At the r²SCAN level, CaMnTeSO8 (P3m1, #156) (at the lattice parameters of CaMgTeSO8) shows a highest spin moment of any atom of 4.517 μB.